clean Cu(111), reaction C7H5O2* → C7H5O* + O* at a full inhibitor layer of benzoic acid (bound by PhCOOH → C7H5O2* + ½ H2; 5.4 per nm²), 1.48 nm² periodic slab model by r2SCAN+rVV10 (remark: other bonds change too) -> C-O distance at the transition state (a bond that the reaction breaks) 1.97 Å, lower bound on the transition state's imaginary frequency 328 cm-1, zero-point correction to the activation barrier -0.09 eV